DFT results

Q: What does r2SCAN give for LiPuN2 in I41/amd, #141?
A: The nearest neighbours (Li–N) is 2.20 Å and the nearest neighbours (Pu–N) is 2.20 Å.